[r2SCAN] amorphous InGaZnO4 of low density (4.75 g/cm³), O atom (bonded to 1 In and 2 Ga at 1.81 to 2.23 Å), defect-free, quenched sample 1 (remark: such values missed their lab check; a learned potential made the glass; the sign means little, as η is near 1): quadrupole coupling C_Q of ¹⁷O = 3.80 MHz, field-gradient asymmetry η = 0.94
[PBEsol on rescaled r2SCAN geometries] Mo (Im-3m), F-O pair (F off-centre on a vacant Mo site and interstitial O), 108-site supercell, 2.58 Å apart, sharing no host neighbours, F beside 4 Mo, O beside 5 Mo (remark: not checked against measurements; may include binding to the vacancy beside F; the interaction reaches far, so further shells and periodic images may matter): binding energy (positive if they attract) = 1.289 eV
[rev-vdW-DF2] As in place of one Ir atom 4.4 Å below the Ir(111) surface: height of As above the clean surface's top atoms = -4.40 Å, displacement of As from the lattice site = 0.00 Å, distance from As to the nearest Ir = 2.74 Å, Bader charge of As = 0.38 e, largest displacement of a host atom = 0.05 Å
[r2SCAN+rVV10] clean tungsten (110) surface, reaction Mo(MeCp)(CO)2(NO) → Mo(MeCp)(CO)(NO)* + CO* (Mo(MeCp)(CO)2(NO) = dicarbonyl(methylcyclopentadienyl)(nitrosyl)molybdenum), 1.13 nm² supercell (remark: this method missed its lab check on barriers): transition-state energy (relative to the separated reactants) = -6.61 eV
[HSE06-D3(BJ)//r2SCAN+rVV10] model native oxide of Cu: Cu2O(100), bridging OH coverage 5.6 per nm², reaction O-H* + HfCp(OMe)3 → O-Hf(C5H5)(OMe)2* + MeOH (HfCp(OMe)3 = (cyclopentadienyl)trimethoxohafnium), 1.43 nm² supercell (remark: not checked against measurements): reaction energy (from the separated reactants to the adsorbed products) = -1.61 eV, reaction energy (from the separated reactants to the separated products) = -1.18 eV, desorption energy of the gaseous product = 0.44 eV
[PBEsol + harmonic transition-state theory on rescaled r2SCAN geometries and vibrations] Pd (Fm-3m), S migration by the interstitial mechanism (remark: not checked against measurements; run without spin, though r2SCAN would give the crystal moments; most of the impurity would be trapped at vacancies, so a measured diffusivity would be lower): log10 of the diffusivity in m²/s (100 °C) = -23.2, log10 of the diffusivity in m²/s (400 °C) = -15.6, log10 of the diffusivity in m²/s (800 °C) = -12.1, activation energy of diffusion (Arrhenius slope at 400 °C) = 1.27 eV, log10 of the diffusion prefactor D0 in m²/s (400 °C) = -6.1
[PBEsol + defect scattering theory] tetragonal Al3Zr (zirconium trialuminide) (I4/mmm), off-center Cl_Zr, Strukturbericht D0_23 (remark: not checked against measurements): residual resistivity in the dilute limit (averaged over directions) = 54.1 μΩ cm per at.%
[harmonic transition-state theory on optB88-vdW//rev-vdW-DF2] CH3CHCH* → CH3CCH* + H* on Cu(111) (remark: the same calculation in rev-vdW-DF2 missed its lab check on barriers): log10 of the forward rate constant in s⁻¹ (200 °C) = 3.7, log10 of the forward rate constant in s⁻¹ (300 °C) = 5.3, log10 of the forward rate constant in s⁻¹ (400 °C) = 6.4, log10 of the backward rate constant in s⁻¹ (300 °C, per site at unit coverages) = 6.3
[LDA] wurtzite GaN with Be on 16.7% of the cation sites and Zr on 16.7% of the cation sites, stress-free, one quasi-random Ga32Be8Zr8N48 cell (remark: not checked against measurements): static permittivity perpendicular to c (at fixed strain) = 11.74, static permittivity along c (at fixed strain) = 17.28
[rev-vdW-DF2//r2SCAN+rVV10] amorphous SiO2 with 4.1 F per nm², etch step (*O)SiF3 + FNO(g) → *ONO + SiF4(g) (FNO breaking the last Si-O back bond; once the site has reacted with 1 HF), at the Si that starts bonded to F at 1.56, F at 1.57, F at 1.57 and O at 1.61 Å, whose 1.61 Å bond breaks, 1.45 nm² cell (remark: not checked against measurements; one patch of a glass that a learned potential made; one site of one small amorphous model; the surface is metastable, as it has a lower form): adsorption energy before reaction (negative if bound) = -0.16 eV, reaction energy (from the separated reactants to the separated products) = -0.12 eV, reaction energy (from the separated reactants to the separated products, at the best site found) = -0.22 eV, reaction energy (from the separated reactants to the adsorbed products, before desorption) = -0.29 eV, desorption energy of the gaseous product = 0.17 eV
[RPBE//rev-vdW-DF2] Mo3Al (Pm-3n), (210) surface, outer planes as cut: AlMo4/Mo/Al/Mo at depths of 0.0/0.6/1.1/1.7 Å (remark: not checked against measurements): work function = 4.3 eV
[ωB97M-V/SMD//B3LYP-D4] aqueous acid attack by H3O⁺ on cluster-modeled low-k organosilicate (Si(CH3)2(OH)-CH3) with hydrolytic Si-C bond rupture, 3 additional explicit water molecules, 1 M etchant, dissociative pathway (remark: this method missed its lab check; no saddle was found, so a constrained structure stands in for it; probably too high, as the hydronium must stay beside the bond): Gibbs energy of the third transition state relative to the separated reactants (Si-O forms and H transfer, 25 °C) = 124.9 kJ/mol
[RPBE//r2SCAN+rVV10] bare Co(0001), reaction AlMe2(OiPr) → AlCH3* + CH3* + C3H7O* (in which further bonds part too; AlMe2(OiPr) = isopropoxodimethylaluminium), 0.84 nm² cell (remark: not checked against measurements; other bonds change too): reaction energy (from the separated reactants to the adsorbed products) = 0.12 eV
[r2SCAN] amorphous In-Ga-Zn oxide (In:Ga:Zn = 3:2:1), O atom (bonded to 2 In, 1 Ga and 1 Zn; 2.70 Å from the defect) at an O vacancy holding two H (charge +2; as one H on metal and a hydroxyl; the missing O was bonded to 2 In and 1 Zn; nearest metals In at 1.9 Å, Zn at 2.3 Å, In at 2.6 Å, Ga at 2.9 Å and Ga at 3.3 Å) (remark: such values missed their lab check; a learned potential made the glass): quadrupole coupling C_Q of ¹⁷O = -3.64 MHz, field-gradient asymmetry η = 0.82
[r2SCAN] F-for-O substitution in amorphous In-Ga oxide with 1 In to every 2 Ga, at an O site originally bonded to Ga at 1.85 Å, In at 2.12 Å, In at 2.19 Å, Ga at 2.21 Å, Fermi level at the conduction band minimum, against ½F2 and ½O2 (remark: a learned potential made the glass; not checked against measurements; one site in one model): formation energy (charge +1) = -0.51 eV
[RPBE//r2SCAN+rVV10] Si(001) 2×1 surface without co-adsorbates, reaction H* + H* → H2(g) (recombinative desorption) at the two atoms of one dimer (Si-H and C-H), 2.36 nm² surface cell (remark: not checked against measurements): reaction energy (to the separated products) = 1.85 eV, reaction energy (to the adsorbed products, before desorption) = 1.87 eV, desorption energy of the gaseous product = -0.02 eV
[RPBE ΔSCF on r2SCAN+rVV10 geometries] (0001) face of ruthenium with 25% of its hcp hollows filled by oxygen in a 2×2 superstructure, Si atom (in Cl4Si2; bonded to 2 Cl and Si, and to O of the surface) of reacted Si2Cl6 (split into Cl4Si2 (on O and Ru) and 2 × Cl (on Ru)), surface coverage 0.99 nm⁻² (remark: its lab check passed, but had no case like this; other products may be lower): core-level Si 2p3/2 binding energy (from the Fermi level, calibrated to one measured line) = 101.31 eV
[rev-vdW-DF2] reaction TaH3(Cp)* → TaH2(Cp)* + H* on Si-terminated TaSi2(10-12) (remark: this method puts whole depositions too far uphill; the surface itself rearranges): reaction energy (each species adsorbed separately) = -0.61 eV
[r2SCAN+rVV10] F2 on Si(100)-(2×1) where every dimer carries one OH on one atom and one H on the other, the OH always on the same side of the row, coverage 0.85 per nm², reacted: split into 2 × F (on Si), 1 F-F bond opened: nonlocal dispersion term of the adsorption energy = -0.12 eV
[r2SCAN with semicore states] amorphous phase of In-Ga-Zn-O with 2:2:1 cation stoichiometry, O atom (bonded to 2 In and 1 Ga at 1.83 to 2.11 Å), quenched sample no. 8, free of defects (remark: such values missed their lab check; a learned potential made the glass): quadrupole coupling C_Q of ¹⁷O = 6.09 MHz
[r2SCAN] an O vacancy near the interface of GeO2 on Ge(001), 0.6 Å into the amorphous GeO2 from interface 1, total charge +1, reaction: among the atoms of Ge-H-Ge, a step that breaks Ge-H and forms Ge-Ge and O-H (remark: one path at one site in one model; a more direct path may be much lower; may include a change elsewhere in the stack; more than one step, with one saddle converged; the products have a lower arrangement; only H's modes are counted; not checked against measurements): zero-point correction to the forward barrier (with hydrogen) = -0.077 eV, zero-point correction to the forward barrier (with deuterium) = -0.054 eV, zero-point correction to the reverse barrier (with hydrogen) = -0.168 eV, zero-point correction to the reverse barrier (with deuterium) = -0.119 eV, zero-point correction to the reaction energy (with hydrogen) = 0.091 eV, zero-point correction to the reaction energy (with deuterium) = 0.064 eV
[transition-state theory on optB88-vdW//r2SCAN+rVV10] amorphous MoO3 with 4.1 OH per nm² (a model of molybdenum's native oxide), reaction Ru(tmm)(CO)3 → Ru(tmm)(CO)2* + CO (Ru(tmm)(CO)3 = tricarbonyl(trimethylenemethane)ruthenium) at a full inhibitor layer of acetic acid (bound by AcOH + OH* → C2H3O2* + H2O; 4.1 per nm²), 1.46 nm² cell, gas at 10 Pa (remark: not checked against measurements; a structure isn't fully relaxed; from a constrained structure, not a true saddle; one patch of a glass that a learned potential made; the reference layer relaxed to a lower form; with estimated vibrations): log10 of the net rate per site in s⁻¹, ignoring competing reactions (150 °C) = -12.1, log10 of the net rate per site in s⁻¹, ignoring competing reactions (250 °C) = -9.8, log10 of the net rate per site in s⁻¹, ignoring competing reactions (350 °C) = -8.2
[HSE06 (partly with r2SCAN force constants) + T-matrix and Boltzmann transport] baddeleyite-type hafnia, As_{Hf}, q = -1, defect density 1×10²⁰ cm⁻³, RTA at 300 K, without phonon-carrier scattering (remark: the same calculation in r2SCAN missed its lab check on dopants that give free carriers; the defect's scattering is probably a little low; the host's anharmonic force constants fit less well than usual): phonon frequency (below which 50% of the heat is carried) = 2.2 THz, phonon mean free path (below which 50% of the heat is carried) = 41 nm
[r2SCAN+rVV10] 2-atom nickel cluster supported on hydroxylated α-Al2O3(0001) bearing 15.3 bridging OH per square nanometre, most stable 3D or vertical isomer: shortest Ni-Ni distance within the cluster = 2.11 Å, shortest distance to a surface O atom = 2.06 Å, net Bader charge on the cluster = -0.01 e, net Hirshfeld spin moment on the cluster = 2.1 μB, adhesion energy against the free cluster frozen in this shape (positive if bound) = 1.97 eV